| Formula | Space group | Case | Method | Remark | Result |
|---|---|---|---|---|---|
| CaMg5Sn6 | C2/m | - | PBEsol | - | θ<sub>D</sub> from the mean sound velocity 194.0 K |
| rhombohedral ordered Rb<sub>2</sub>S<sub>0.5</sub>Se<sub>0.5</sub> | R-3m, no. 166 | (11-20) surface, 8.3 Å film | HSE06 | - | electron affinity 1.59 eV |
| rhombohedral SbSc<sub>2</sub>Te | R-3m, no. 166 | (11-20) surface, 6.2 Å film | TASK | - | electronic density of states near the Fermi level (within about 0.2 eV) 0.405 states/eV per atom |
| cubic perovskite BaNbO<sub>3</sub> | - | Mn atom occupying a Nb lattice site, 25% Mn | WC | - | electronic density of states near the Fermi level (within about 0.4 eV) 0.263 states/eV per atom; spin polarization ratio near the Fermi energy -6.05 %; net spin magnetic moment per cell 3.907 μB; maximum local spin moment 4.124 μB |
| tetragonal Au<sub>8</sub>V | I4/mmm, no. 139 | (001) surface, 6.0 Å film | HSE06 | not the ground state; doubtful | work function Φ 4.74 eV |
| rhombohedral Cd<sub>2</sub>Hg<sub>2</sub>MgTe<sub>5</sub> | R3m, no. 160 | (11-20) surface, 4.6 Å film | LDA | - | electron affinity 3.47 eV |
| rhombohedral AuCrTe<sub>2</sub> | R-3m, no. 166 | - | PBEsol | - | electronic density of states near the Fermi level (within about 0.2 eV) 0.218 states/eV per atom; average Fermi velocity 3.241 10⁵ m/s; spin polarization ratio near the Fermi energy 26.53 %; arithmetic mean of the Voigt and Reuss shear moduli 14.74 GPa; Young's modulus (Voigt–Reuss–Hill average) 40.30 GPa; elastic stiffness constant C<sub>11</sub> 53.29 GPa |
| trigonal Mg<sub>2</sub>S<sub>5</sub>TeZn<sub>4</sub> | P3, no. 143 | neutral Zn antisite on the Mg site (4-fold site), 36-atom cell, from the pure elements | r²SCAN+D3(BJ)-ATM | doubtful: it includes the strain energy of another functional's geometry | formation energy E<sub>f</sub> 1.45 eV |